Calculated properties

Q: What does DFT-r2SCAN give for W substituting for Ta in Ta3Sn (Pm-3n) (1 in 24)?
A: The unit-cell parameter a is 5.284 Å, the average distance from the impurity site to the 14 nearest atoms is 3.058 Å and the ΔV/V (per-atom volumes) is -0.485 %.

Q: What does revPBE0 give for Tl₂ZrBr₆ (R3̄)?
A: The computed max. energy gap near EF is 4.349 eV and the computed HOMO-LUMO energy gap ΔEHL is 4.349 eV.

Q: What does DFT-r2SCAN give for Hf₆In₂S (Fm3̄m)?
A: The enthalpy of formation is -0.49 eV per atom.

Q: What does PBE0-1/3 give for La₂Ti₂SiO₉ (C2/m)?
A: The computed max. energy gap near EF is 5.798 eV and the computed HOMO-LUMO energy gap ΔEHL is 5.798 eV.

Q: What does DFT-r2SCAN give for Y₂Sc₄Al₃InN₁₀ (C2/m) (remark: doubtful)?
A: The electron effective mass is 0.49 m_e.

Task: estimate the SevenNet-l3i5 (machine-learned potential) result for a (1 0 0)-oriented surface of ordered Ta₀.₅Nb₀.₅N (Imm2) (4.3 Å thick).
Answer: γ_surf 3.26 J m⁻²

Task: estimate the PET-OMat-S+D3(BJ) (machine-learned potential) result for the neutral Sb vacancy in In₅Ga₃P₆Sb₂ (Fmm2) (32-atom supercell, elemental reference states).
Answer: defect formation enthalpy ΔHf 2.29 eV

Task: estimate the DFT-PBEsol result for B substituting for N (site 4 of 4) in Ta7NbN4 (P3m1) (1 in 16).
Answer: density of states within about 0.4 eV of the Fermi energy 0.390 states/eV per atom

Task: estimate the BEEF-vdW result for a (101̄1)-oriented surface of Ba₄Zn₂In (R3̄m) (9.8 Å thick).
Answer: density of states within about 0.2 eV of the Fermi energy 0.931 states/eV per atom

Q: What does HSEsol give for a (101̄1)-oriented surface of HfCu₂ (P6/mmm) (11.2 Å thick) (remark: doubtful: it includes the strain energy of another functional's geometry)?
A: The γ_surf is 1.89 J m⁻².

Task: estimate the PBEsol+D3(BJ) result for the neutral Al vacancy (site 3 of 3) in InGa₂Al₃P₆ (P3m1) (simulation box of 48 atoms).
Answer: computed max. energy gap near EF 0.888 eV and computed HOMO-LUMO energy gap ΔEHL 0.000 eV

Q: What does MEAM (force field) give for a (0001)-oriented surface of cobalt (Co) (R3̄m) (6.7 Å thick)?
A: The γ_surf is 1.73 J m⁻².
In the lab, Co (phase not stated) shows a mean surface energy of 1.95 J/m² (at melting point).

Q: What does DFT-PBEsol give for Se substituting for S (site 2 of 3) in Sr₂Hf₃S₈ (C2/m) (1 in every 16 substituted)?
A: The substitutional energy is 0.45 eV.

Q: What does DFT-PBEsol give for a (1 0 1)-oriented surface of Ti₂TaNi₂Al₅ (P4/mbm) (5.3 Å thick)?
A: The density of states within about 0.2 eV of the Fermi energy is 0.744 states/eV per atom.

Task: estimate the r2SCAN+SOC result for NbTi2TeSe5 (Cm).
Answer: density of states within about 0.4 eV of the Fermi energy 0.478 states/eV per atom

Task: estimate the DFT-HSE06 result for the (110) surface of TiMnIrSn (F-43m) (8.7 Å film) (remark: doubtful).
Answer: computed E_gap 0.00 eV